DFT results

formula & symmetry & system & method & remark & result \\
\hline
SnNiAuIn(010) surface & C2/m & 4.1 Å thick film & PBEsol & - & work function 4.33 eV \\
Rh$_{3}$HfGe$_{2}$ & P6$_{3}$/mmc & substitutional Nb on the Hf site, 1 out of 6 & r2SCAN & - & substitution energy 1.47 eV \\
Sn$_{2}$LiNaBr$_{6}$ & R3 & - & PBEsol & - & lattice constant a 7.329 Å; lattice constant c 19.55 Å \\
Nb3Au2 & I4/mmm & W substituting for Nb (next to 2 Au and 12 Nb), 16.7% W & LDA+SOC & - & density of states within about 0.4 eV of the Fermi level 0.611 states/eV per atom \\
W$_{5}$NbTa$_{3}$ & Imm2 & - & r2SCAN+D3(BJ)-ATM & - & formation energy -0.06 eV/atom \\
GaAl5P6 & R3 & Ni substituting for Al (site 2 of 3), 1 in 20 & PBEsol & doubtful: the moment doesn't fit the electron count, so bands are partly filled on this k-mesh & calculated widest gap near the Fermi level 1.145 eV; calculated gap between filled and empty levels 0.000 eV \\
InZr$_{6}$Hf & P4/mmm & neutral Zr vacancy (next to 4 In and 8 Zr), 32-atom supercell, elemental reference states & r2SCAN & - & formation energy 1.75 eV \\
CuGa2AsSe2 & Cmc21 & (010) surface, 3.4 Å film & PBEsol+D3 & - & electron affinity 3.73 eV \\
Nb6InGa & Pm-3 & - & SCAN & - & density of states within about 0.4 eV of the Fermi level 1.177 states/eV per atom \\
Zn$_{5}$CdO$_{6}$ & Cm & - & PBEsol & - & volume 12.5 Å³/atom \\
CsFr$_{3}$H$_{4}$O$_{4}$ & P1 & - & HSE06 & - & elastic Debye temperature 109.8 K \\
CdBa$_{2}$B$_{2}$O$_{6}$(100) surface & C2/m & 12.7 Å thick film & vdW-DF-cx & - & calculated band gap 2.38 eV \\
SnAg$_{4}$Au$_{4}$ & I4/mmm & - & OFR2 & doubtful & density of states within about 0.2 eV of the Fermi level 0.244 states/eV per atom \\
Zn$_{6}$Hg$_{2}$SeS$_{7}$ & Cm & close dopant pair & PBEsol & - & calculated widest gap near the Fermi level 0.973 eV; calculated gap between filled and empty levels 0.973 eV \\
CoNi4Cu3 & P2/m & neutral Cu vacancy (next to 2 Co, 3 Cu and 7 Ni), 32-atom cell, from the pure elements & PBEsol & - & formation energy 1.56 eV \\
PdK$_{5}$O$_{2}$I & P4/mmm & - & PBE0 & - & calculated widest gap near the Fermi level 2.327 eV; calculated gap between filled and empty levels 2.327 eV \\
Ti$_{5}$HfN$_{4}$ & P$\bar{1}$ & neutral N vacancy (next to 1 Hf and 5 Ti), calculated in a cell of 30 atoms & r2SCAN & - & density of states within about 0.4 eV of the Fermi level 0.584 states/eV per atom \\
AlGa$_{5}$P$_{4}$Sb$_{2}$ & Pmm2 & neutral Ga vacancy (site 2 of 3), calculated in a cell of 48 atoms & r2SCAN & - & mean outward shift of the defect site's first shell of neighbours -0.282 Å; largest shift of a host atom 0.469 Å \\
PdCrO4 & I41md & (110) surface, 6.7 Å film & HSE06 & - & net magnetic moment 0.11 μB/atom \\
Cu$_{4}$Ni$_{3}$(001) surface & C2/m & 15.6 Å thick film & EAM (force field) & - & surface energy 1.77 J/m2 \\
Se$_{2}$Te & C2 & - & HSE06 & - & reflectance at 589 nm 63.21 %; refractive index at 589 nm 6.291; extinction coefficient at 589 nm 3.904; refractive index at 193 nm 0.964; extinction coefficient at 193 nm 1.454 \\
InY$_{5}$Te$_{4}$ & - & (001)-oriented film, with a thickness of about 9 Å, orientation given in the ordered crystal's own axes & LDA & - & work function 3.50 eV \\
Zn$_{2}$HfSc & - & (110)-oriented film, ca. 9 Å thick, outermost hafnium exchanged for zirconium & PBEsol & - & work function 3.94 eV \\
Zr2InGa2 & P4/mbm & - & PET-OMAD-S (machine-learned potential) & - & shear modulus (Hill average) 55.99 GPa; Young's modulus (Hill average) 142.2 GPa; elastic constant C11 159.6 GPa; elastic constant C12 79.74 GPa; elastic constant C13 79.89 GPa; elastic constant C33 132.7 GPa \\
Ti4FeRh & P4/mmm & (110) surface, 4.2 Å film & r2SCAN & - & surface energy 2.17 J/m2 \\
Ag2In & P-6m2 & Zn substituting for In (site 1 of 3), 1 in 16 & r2SCAN+SOC & doubtful: it includes the strain energy of another functional's geometry & substitution energy -0.08 eV \\
ZnCdMg$_{6}$O$_{8}$ & C2/m & substitutional N on the O site (site 3 of 4), N doping level: 12.5% & LDA & doubtful: the moment doesn't fit the electron count, so bands are partly filled on this k-mesh & net spin moment of the cell 0.750 μB; largest spin moment on one atom 0.500 μB \\
Au$_{5}$Ni(100) surface & C2/m & 13.1 Å thick film & r2SCAN & - & work function 5.04 eV \\
AuCa$_{5}$Si$_{2}$ & Fmmm & substitutional Al on the Si site, 1 out of 8 & PBEsol & - & lattice constant a 10.66 Å; lattice constant b 10.72 Å; lattice constant c 14.91 Å; mean distance from the doped site to its nearest neighbour 2.463 Å; change in volume per atom 1.067 % \\
Y5ScN6 & C2/m & Hf substituting for Y (site 3 of 3), 1 in 15 & r2SCAN & - & calculated widest gap near the Fermi level 0.489 eV; calculated gap between filled and empty levels 0.000 eV \\
Al$_{5}$PSb$_{4}$ & I$\bar{4}$ & - & PBEsol & - & transverse speed of sound in a polycrystal 2.812 km/s; elastic Debye temperature 310.1 K \\
MnTaTi(110) surface & I4mm & 10.7 Å thick film & HISS & doubtful: it includes the strain energy of another functional's geometry & surface energy 2.94 J/m2 \\